## am-SiO<sub>2</sub> with a surface OH concentration of 4.1 per nm², C atom (in C3H9OSi; bonded to 3 H and C) of the adsorbed product of the step O-H* + SiHMe(OEt)2 → O-SiHMe(OEt)* + EtOH, 0.69 nm⁻² coverage
HSE06 ΔSCF on r2SCAN+rVV10 geometries results
remark: its lab check passed, but had no case like this; one small patch, and a learned potential made the glass; the surface is metastable, as it has a lower form; the product may have lower forms
C 1s core ionization energy (relative to the vacuum level of the surface with no adsorbate, calibrated using one experimental peak): 290.48 eV

## Si(100)-(2×1):H with H–Si–Si–H dimers, C atom (in C8H18N2Ni; bonded to 2 N and C) of the adsorbed product of the step Si-H* + Ni(iPr-amd)2 → Si-Ni(iPr-amd)* + HiPr-amd (iPr-amd = N,N'-diisopropylacetamidinato), 0.85 nm⁻² coverage
PBEsol ΔSCF on r2SCAN+rVV10 geometries results
remark: its lab check passed, but had no case like this; the product may have lower forms; less sure, as electrons probably drifted into a level that the hole pulls down
C 1s core ionization energy (relative to the vacuum level of the surface with no adsorbate, calibrated using one experimental peak): 291.13 eV

## β-Si3N4(0001) with 6.0 NH2 and 6.0 NH per nm², C atom (in C6H14O3V; bonded to 3 H and C; one of 4 alike) of the adsorbed product of the step N-H* + VO(OiPr)3 → N-VO(OiPr)2* + iPrOH, coverage 0.67 per nm²
PBEsol ΔSCF on r2SCAN+rVV10 geometries results
remark: its lab check passed, but had no case like this; the product may have lower forms
C 1s core ionization energy (relative to the vacuum level of the surface with no adsorbate, calibrated using one experimental peak): 289.23 eV

## hydroxylated monoclinic HfO2(-111), with 2.3 terminal OH and 2.3 bridging OH per nm², C atom (in C5CrO5; bonded to O and Cr; C-O 1.15 Å, C-Cr 1.84 Å) of the adsorbed product of the step Cr(CO)6 → Cr(CO)5* + CO, coverage 0.76 per nm²
PBEsol ΔSCF on r2SCAN+rVV10 geometries results
remark: its lab check passed, but had no case like this; the product may have lower forms; less sure, as electrons probably drifted into a level that the hole pulls down
C 1s core ionization energy (relative to the vacuum level of the surface with no adsorbate, calibrated using one experimental peak): 291.77 eV

## uncovered (0001) face of ruthenium, C atom (in CH3; bonded to 3 H, and to 3 Ru of the surface; one of 3 alike) of the adsorbed product of the step AlMe2* → AlMe* + Me* (earlier: AlMe3 monomer dissociates at its bond to Me), 0.99 nm⁻² coverage
r2SCAN ΔSCF on r2SCAN+rVV10 geometries results
remark: its lab check passed, but had no case like this; one Me had left the Al atom beforehand, which the equation doesn't show; the product may have lower forms
binding energy of the C 1s photoemission line (zero at the Fermi level, calibrated using one measured line): 284.22 eV

## OH- and H-passivated Ge(100)-2×1 (one of each per dimer, OH lining one side of the row and H the other), C atom (in C2H5Zn; bonded to 2 H, C and Zn) of the adsorbed product of the step O-H* + ZnEt2 → O-ZnEt* + C2H6, 0.78 nm⁻² coverage
HSE06 ΔSCF on r2SCAN+rVV10 geometries results
remark: its lab check passed, but had no case like this; the product may have lower forms
C 1s core ionization energy (relative to the vacuum level of the surface with no adsorbate, calibrated using one experimental peak): 288.41 eV

## uncovered (111) face of platinum, C atom (in CO; bonded to O, and to 3 Pt of the surface; one of 2 alike) of the adsorbed product of the step Co(C5H5)(CO)* → Co(C5H5)* + CO* (earlier: CoCp(CO)2 dissociates at its bond to CO), 0.94 nm⁻² coverage
r2SCAN ΔSCF on r2SCAN+rVV10 geometries results
remark: its lab check passed, but had no case like this; the program warned about the relaxation's electronic state; the product may have lower forms
binding energy of the C 1s photoemission line (zero at the Fermi level, calibrated using one measured line): 285.76 eV

## chlorinated α-Al<sub>2</sub>O<sub>3</sub>(0001), with 5.1 terminal Cl and 5.1 bridging OH per nm², C atom (in C9H21O3Ti; bonded to H, O and 2 C; one of 3 alike) of the adsorbed product of the step O-H* + Ti(OiPr)4 → O-Ti(OiPr)3* + iPrOH, 0.73 nm⁻² coverage
HSE06 ΔSCF on r2SCAN+rVV10 geometries results
remark: its lab check passed, but had no case like this; the product may have lower forms
C 1s core ionization energy (relative to the vacuum level of the surface with no adsorbate, calibrated using one experimental peak): 293.21 eV

## O(2×1)/Mo(110) with threefold-hollow adsorption at θ_O = 0.5, C atom (in C4H10O3P; bonded to 3 H and C) of reacted BuPO3H2 (split into C4H10O3P (on Mo) and H (on O)), 0.55 nm⁻² coverage
RPBE ΔSCF on r2SCAN+rVV10 geometries results
remark: its lab check passed, but had no case like this; other products may be lower; the hole is probably overscreened in this small cell
binding energy of the C 1s photoemission line (zero at the Fermi level, calibrated using one measured line): 285.22 eV

## hydroxylated hexagonal La2O3(0001), with 10.0 OH per nm², C atom (in C2H5Zn; bonded to 2 H, C and Zn) of the adsorbed product of the step O-H* + ZnEt2 → O-ZnEt* + C2H6, coverage 0.83 per nm²
PBEsol ΔSCF on r2SCAN+rVV10 geometries results
remark: its lab check passed, but had no case like this; one of several forms of this termination; the surface is metastable, as it has a lower form; the product may have lower forms; a little less sure, as it converged slowly
C 1s core ionization energy (relative to the vacuum level of the surface with no adsorbate, calibrated using one experimental peak): 287.56 eV

## bare Co(0001), C atom (in C2H5; bonded to 3 H and C, and to Co of the surface) of the adsorbed product of the step ZnEt2 → ZnEt* + Et*, coverage 1.19 per nm²
PBEsol ΔSCF on r2SCAN+rVV10 geometries results
remark: its lab check passed, but had no case like this; the product may have lower forms
binding energy of the C 1s photoemission line (zero at the Fermi level, calibrated using one measured line): 284.60 eV

## uncovered (110) face of tungsten, C atom (in C12H30MoN4; bonded to N and 3 C; one of 2 alike) of reacted Mo(NtBu)2(NMe2)2 (split into C10H24MoN3 (on W) and C2H6N (on W)), 0.67 nm⁻² coverage
RPBE ΔSCF on r2SCAN+rVV10 geometries results
remark: its lab check passed, but had no case like this; other products may be lower
binding energy of the C 1s photoemission line (zero at the Fermi level, calibrated using one measured line): 285.85 eV

## hydroxylated wurtzite ZnO(10-10) bearing terminal OH, bridging OH and H<sub>2</sub>O at 3.0, 3.0 and 3.0 per nm² respectively, C atom (in C9H24HfN3; bonded to 3 H and N; 2.5 Å above the adsorbate-free surface's top heavy atom) of the adsorbed product of the step O-H* + Hf(NEtMe)4 → O-Hf(NEtMe)3* + HNEtMe, 0.75 nm⁻² coverage
PBEsol ΔSCF on r2SCAN+rVV10 geometries results
remark: its lab check passed, but had no case like this; the product may have lower forms
C 1s core ionization energy (relative to the vacuum level of the surface with no adsorbate, calibrated using one experimental peak): 290.10 eV

## ZrO<sub>2</sub>(001) (monoclinic, clean surface), C atom (in C3H9Si; bonded to 3 H and Si; one of 3 alike) of reacted SiMe3Cl (split into C3H9Si (on O) and Cl (on Zr)), 0.93 nm⁻² coverage
r2SCAN ΔSCF on r2SCAN+rVV10 geometries results
remark: its lab check passed, but had no case like this; the surface is metastable, as it has a lower form; other products may be lower
C 1s core ionization energy (relative to the vacuum level of the surface with no adsorbate, calibrated using one experimental peak): 289.23 eV

## bare Ta(110), C atom (in C2H5; bonded to 3 H and C, and to Ta of the surface) of reacted ZnEt2 (split into C2H5Zn (on Ta) and C2H5 (on Ta)), coverage 0.81 per nm²
RPBE ΔSCF on r2SCAN+rVV10 geometries results
remark: its lab check passed, but had no case like this; other products may be lower
binding energy of the C 1s photoemission line (zero at the Fermi level, calibrated using one measured line): 284.98 eV

## clean (010) surface of β-Ga<sub>2</sub>O<sub>3</sub>, C atom (in C6H18HfN3; bonded to 3 H and N; 2.4 Å above the adsorbate-free surface's top heavy atom) of the adsorbed product of the step Hf(NMe2)4 → Hf(NMe2)3* + NMe2*, 0.73 nm⁻² coverage
HSE06 ΔSCF on r2SCAN+rVV10 geometries results
remark: its lab check passed, but had no case like this; the surface is metastable, as it has a lower form; the product may have lower forms
C 1s core ionization energy (relative to the vacuum level of the surface with no adsorbate, calibrated using one experimental peak): 291.24 eV

## uncovered (111) face of rhodium, C atom (bonded to H, 2 C and Co, and to Rh of the surface) of intact adsorbed CoCp2, 1.01 nm⁻² coverage
r2SCAN ΔSCF on r2SCAN+rVV10 geometries results
remark: its lab check passed, but had no case like this; partly dissociated, with a bond stretched by over 18%; includes a rearrangement of the slab
binding energy of the C 1s photoemission line (zero at the Fermi level, calibrated using one measured line): 284.37 eV

## uncovered (111) face of copper, C atom (bonded to 3 H and C; one of 6 alike) of intact adsorbed SiH2(NHtBu)2, 0.67 nm⁻² coverage
r2SCAN ΔSCF on r2SCAN+rVV10 geometries results
remark: its lab check passed, but had no case like this; the hole is probably overscreened in this small cell; a charge-transfer final state, so the main line may lie higher
binding energy of the C 1s photoemission line (zero at the Fermi level, calibrated using one measured line): 285.42 eV